DFT results

formula; symmetry; system; method; remark; total energy per atom referenced to the wurtzite (B4) structure [meV/atom]
B1 cadmium monosulfide; -; -; PET-MAD-S 1.6 (machine-learned potential); -; 78.05
InN (indium mononitride); P-6m2; -; optB86b-vdW; doubtful: it includes the strain energy of another functional's geometry; 526.1
MgO; Fm-3m; -; rVV10; -; -69.26
zinc blende Sn0.5Ge0.5; -; -; LDA; doubtful: it includes the strain energy of another functional's geometry; -14.68
rock salt magnesium telluride; -; -; PBEsol; -; -1.05
GaN (gallium mononitride); P6_3/mmc; -; r2SCAN; -; 613.5
delta′-niobium(III) nitride; P6_3/mmc; -; optB88-vdW; doubtful: it includes the strain energy of another functional's geometry; -366.5
HgTe (mercury(II) telluride); P6_3/mmc; -; MACE-MPA-0 (machine-learned potential); -; 201.8
layered hexagonal aluminium nitride; -; initial space group P63/mmc; PBE; -; 115.3
3C-gallium monophosphide; -; -; PBEsol; -; -8.52
zinc blende boron monophosphide; F-43m; -; WC; -; -10.35
AlSb (aluminium antimonide); Pa-3; -; rSCAN; doubtful: it includes the strain energy of another functional's geometry; 133.1